DFT results

[r²SCAN] Cu3NbSe3S in R3m: energy separation ΔE to the next valence band = 0.02 eV
[HSE06] NaFeMo2O8 in C2/c: calculated band gap = 3.78 eV
[r²SCAN] Ir8Y3B6 in Fmmm: ε′(633 nm) = 6.3, ε″(633 nm) = 25
[r2SCAN+rVV10] PaAcSr2Sb4 in P2/m: electric field gradient Vzz at Ac = 6.40 ×10²¹ V/m², actinium electric field gradient (EFG) asymmetry parameter = 0.58
[r²SCAN] Ga2Mg3Sr3 in Pnma: average volume of strontium atoms by Bader partitioning = 23.9 Å³, average volume of magnesium atoms by Bader partitioning = 21.6 Å³, average volume of gallium atoms by Bader partitioning = 52.9 Å³
[r2SCAN+rVV10] CuPS4 in C2/c: electric field gradient Vzz at Cu = -6.93 ×10²¹ V/m², copper electric field gradient (EFG) asymmetry parameter = 0.17, absolute value of eQV_zz/h at the copper nucleus = 36.8 MHz, highest ν_NQR(Cu) = 18.5 MHz, electric field gradient Vzz at P = -0.74 ×10²¹ V/m², phosphorus electric field gradient (EFG) asymmetry parameter = 0.39
[r²SCAN] Al2Cu2PtPdZr2 in P-4m2: average volume of zirconium atoms by Bader partitioning = 13.1 Å³, average volume of palladium atoms by Bader partitioning = 22.8 Å³, average volume of platinum atoms by Bader partitioning = 26.4 Å³, average volume of copper atoms by Bader partitioning = 15.8 Å³, average volume of aluminum atoms by Bader partitioning = 10.0 Å³
[r²SCAN] MnPS in P2_1/c: C11 = 298 GPa, C12 = 41.6 GPa, C13 = 22.0 GPa, C22 = 311 GPa, C23 = 45.4 GPa, C33 = 216 GPa
[r²SCAN] Cu5Au2Zn4 in C2/m: L* value = 87, a* coordinate in CIELAB color space = 9, colour coordinate b* = 17, CIELAB chroma = 19
[r²SCAN] FeEu2N3 in P-1: formation energy from the elements = -0.88 eV/atom
[r2SCAN+U] CrP3O9 in C2/c: pressure coefficient of the band gap dE_g/dP = 54.5 meV/GPa, calculated slope of Eg versus the natural logarithm of volume = -3.95 eV, calculated change in the smallest direct energy gap per unit volumetric strain = -3.93 eV, log-log slope of magnetic moment versus volume = 0.01, K = 72.4 GPa
[r2SCAN+rVV10] DyPr3Tl4S8 in R-3m: mean atomic volume = 27.5 Å³/atom
[r2SCAN shifted to the HSE06 gap] Mg2Fr3F7 in I4/mmm: n∞ = 1.59, ion-clamped dielectric constant = 2.52, refractive index at 589 nm = 1.60, birefringence in the long-wavelength limit = 0.001, Δn(589 nm) = 0.001, Abbe number Vd = 80
[r²SCAN] Ni4PtCu in Cmmm: average volume of nickel atoms by Bader partitioning = 10.6 Å³, average volume of platinum atoms by Bader partitioning = 16.9 Å³, average volume of copper atoms by Bader partitioning = 10.1 Å³
[r²SCAN] Pt9MgSb2 in P4/mmm: rigidity modulus = 54.2 GPa, E = 150 GPa, Poisson coefficient = 0.38, ρ = 17.4 g/cm³, K = 205 GPa, A^U = 0.28
[r2SCAN+rVV10] C6H8ClN3O5 in P-1: average volume of carbon atoms by Bader partitioning = 10.2 Å³, average volume of hydrogen atoms by Bader partitioning = 4.0 Å³, average volume of oxygen atoms by Bader partitioning = 17.0 Å³, average volume of nitrogen atoms by Bader partitioning = 12.5 Å³, average volume of chlorine atoms by Bader partitioning = 5.5 Å³
[r²SCAN] Pd5Ni7 in C2/m: C11 = 295 GPa, C12 = 148 GPa, C13 = 113 GPa, C22 = 296 GPa, C23 = 121 GPa, C33 = 310 GPa
[r²SCAN] In2AgIr2La5 in P4/mbm: formation energy from the elements = -0.61 eV/atom
[r²SCAN] La2Ni4Ge3Si in P-4m2: n(La 5d) per atom summed over filled states = 2.3, occupied La 5d band centre relative to EF = -2.83 eV, n(La 4f) per atom summed over filled states = 0.2, occupied La 4f band centre relative to EF = -1.90 eV, n(Ni 3d) per atom summed over filled states = 8.9, occupied Ni 3d band centre relative to EF = -2.02 eV
[r2SCAN+rVV10] K2RbTeF in P4/mmm: average electron effective mass = 0.31 m_0
[r2SCAN+rVV10] Sn2SbSe6 in C2/m: NN Sn–Se separation = 2.71 Å, NN Sb–Se separation = 2.76 Å
[r²SCAN] LiCuNpSe3 in Cmcm: NN Cu–Se separation = 2.40 Å, NN Np–Se separation = 2.83 Å, NN Li–Se separation = 2.94 Å
[r²SCAN] Al2ZnPdIr2Zr3 in Amm2: Fermi-level DOS including spin-orbit effects = 0.43 per eV per atom
[HSE06] PbRb2Br3Cl in Immm: calculated band gap = 2.87 eV
[r2SCAN+rVV10] SnInRbBr6 in P312: electric field gradient Vzz at Rb = -0.75 ×10²¹ V/m², rubidium electric field gradient (EFG) asymmetry parameter = 0.00, absolute value of eQV_zz/h at the rubidium nucleus = 2.41 MHz, highest ν_NQR(Rb) = 1.20 MHz, electric field gradient Vzz at In = -0.55 ×10²¹ V/m², indium electric field gradient (EFG) asymmetry parameter = 0.00
[r²SCAN] Sn5RhSr in P4/mmm: Sr 4d partial density of states at the Fermi level per eV per Sr atom = 0.12, Rh 4d partial density of states at the Fermi level per eV per Rh atom = 0.33, Sn 5s partial density of states at the Fermi level per eV per Sn atom = 0.053, Sn 5p partial density of states at the Fermi level per eV per Sn atom = 0.23
[HSE06] SrBa2As2 in P2_1/c: calculated band gap = 1.90 eV
[r2SCAN+rVV10] NpBiRb2Te4 in P2/m: b-axis electron effective mass = 0.17 m_0, effective mass mn* for electrons 7° away from the a axis = 0.39 m_0, electron mass 7° off the ab-plane normal = 0.90 m_0
[r²SCAN] Au5Sb in C2/m: formation energy from the elements = 0.08 eV/atom
[r²SCAN] Zn5PtCa2 in Cmcm: ε2^inter(0.5 eV) = 99, ε2^inter(0.75 eV) = 64, ε2^inter(1 eV) = 59, ε2^inter(1.25 eV) = 40, ε2^inter(1.5 eV) = 25, ε2^inter(2 eV) = 15
[r²SCAN] UB3H12 in Fm-3c: valence-band effective DOS at 300 K = 1e+21 per cm³, spacing between the uppermost valence band and the next one of like spin = 0.00 eV
[r2SCAN+rVV10] ordered K0.5Li0.5Br in Cmcm: NN Li–Br separation = 2.50 Å, NN K–Br separation = 3.27 Å